First-principles data

Task: estimate the transition-state theory on PBE0-D3(BJ) result for the gas-phase reaction CoCp2 + H2O → CoCp(OH) + CpH (remark: not checked against measurements; a ground state's spin is unsure; the products need a change of spin; the barrier from the reactants' complex may be much higher).
Answer: lg(k′/s⁻¹) at 200 °C and 100 Pa coreactant partial pressure, pseudo-first-order -9.1, lg(k′/s⁻¹) at 300 °C and 100 Pa coreactant partial pressure, pseudo-first-order -7.0 and lg(k′/s⁻¹) at 400 °C and 100 Pa coreactant partial pressure, pseudo-first-order -5.5